{"formula": "LaO6SbSn", "sg": "P312, trigonal", "xc": "DFT-r2SCAN", "net moment [μB/atom]": 0.00}